First-principles data

| Compound | Case | Theory | Remark | Segregation energy from a substitutional site in bulk RuAl (negative if bound) [eV] |
|---|---|---|---|---|
| S substituting for Al at the Σ3 (112)[1-10] symmetric tilt grain boundary in CsCl-type RuAl | substituting on the most open Al site, one solute atom per 0.87 nm² | r²SCAN | not checked against measurements; the host has moments that may be an artifact | 0.36 |